We ran r2SCAN meta-GGA on RhCo6 (space group C2/m) and found that its shortest bond length from Co to its first coordination sphere is 2.454 Å and its longest Co bond length in the first coordination shell is 2.601 Å.

When Fe2Co2Cu5Au3 (space group Cm) is calculated with DFT (PBEsol), the shortest bond length from Co to its first coordination sphere is 2.335 Å and the longest Co bond length in the first coordination shell is 2.871 Å.